Calculated properties

* Hf3Ti5C4S2O2 in Pm: r²SCAN (remark: doubtful: it includes the strain energy of another functional's geometry) E_f -1.65 eV per atom
* CIN in Pmmn, No. 59: SevenNet-l3i5+D3(BJ) (machine-learned potential) (remark: doubtful: it relaxed to a cell whose proportions differ from the given one's by over 8%) E_f 0.35 eV per atom; vs observed: CIN (R3m): formation enthalpy = 166.1 kJ/mol (298.15 K)
* Pb3ZnSe2Te2 in R-3m, No. 166: PBEsol E_f -0.36 eV per atom
* CdGa4P4Se in R3m, No. 160: PET-MAD-S 1.6 (machine-learned potential) E_f -0.53 eV per atom
* Pd2AuIn in P4/mmm, No. 123: r2SCAN+rVV10 E_f -0.49 eV per atom
* MgB2S4 in I4/m, No. 87: HSE06 E_f -0.69 eV per atom
* Mg4Ta2Pd3Ir3 in P4/mmm, No. 123: r²SCAN E_f -0.53 eV per atom
* HfTiAsSb in P3m1, No. 156, P3m1 order with 25% unlike pairs: HSE06 (remark: doubtful: it includes the strain energy of another functional's geometry) E_f -0.79 eV per atom
* MnSnNi6 in P4/mmm, No. 123: r²SCAN E_f -0.16 eV per atom
* AgGaS2 in P3m1, No. 156: RPA@r2SCAN E_f -0.57 eV per atom; vs observed: AgGaS2 (I-42d): formation enthalpy = -302.8 kJ/mol (298 K, EMF)
* Cu3BS4 in I-42m, No. 121: LDA (remark: doubtful: it includes the strain energy of another functional's geometry) E_f -0.43 eV per atom
* NiCu7 in I4/mmm, No. 139: LAK (remark: doubtful: it includes the strain energy of another functional's geometry) E_f 0.05 eV per atom
* CsKNaSb in P-3m1: r²SCAN E_f -0.57 eV per atom
* L12 TaRh3: HSE06 E_f -0.80 eV per atom
* Ga2GeTe4 in I-4m2: r²SCAN E_f -0.06 eV per atom
* LaAuSeSO8 in P3m1, No. 156: LDA (remark: doubtful: it includes the strain energy of another functional's geometry) E_f -1.62 eV per atom
* VZrPtSe6 in P3m1, No. 156: rev-vdW-DF2 E_f -0.78 eV per atom
* Cs2CrF4 in I4/mmm, No. 139: LDA (remark: not the ground state; doubtful: it includes the strain energy of another functional's geometry) E_f -2.67 eV per atom
* PuSn3 in Pm-3m, No. 221: LDA (remark: not the ground state) E_f -0.46 eV per atom
* Pb3Sn3S2Te4 in P4mm: LDA (remark: doubtful: it includes the strain energy of another functional's geometry) E_f -0.35 eV per atom
* Cs3AlF6 in I4/m, No. 87: rMS-RPBEl (remark: doubtful: it includes the strain energy of another functional's geometry) E_f -2.97 eV per atom
* Ca4NiSe6 in R-3c, No. 167: LDA (remark: doubtful: it includes the strain energy of another functional's geometry) E_f -1.43 eV per atom
* KTlCdSiS4 in I222: PBEsol E_f -0.78 eV per atom
* YTaBi2O8 in Imm2, No. 44: r²SCAN E_f -2.24 eV per atom
* SrP6 in Fddd, No. 70: LDA (remark: doubtful: it includes the strain energy of another functional's geometry) E_f -0.20 eV per atom
* Y2SnGeO7 in Cm, No. 8: PBEsol E_f -2.63 eV per atom
* Zr5Cu2Al in I4/mmm: r²SCAN E_f -0.21 eV per atom
* RuAl2Mo2C5 in R3m, No. 160: PBEsol E_f 0.32 eV per atom
* Na2PdBr6 in R-3, No. 148: rev-vdW-DF2 E_f -1.07 eV per atom
* Ga2NP in Pmn21, No. 31: PET-OMAD-S (machine-learned potential) E_f -0.30 eV per atom
* HfPdGa in P-62m, No. 189: r2SCAN+SOC E_f -0.74 eV per atom
* Ca3Bi2 in R-3c, No. 167: MACE-MPA-0 (machine-learned potential) E_f -0.75 eV per atom; vs observed: Ca3Bi2 (phase not stated): formation enthalpy = -126 kcal/mol (298 K)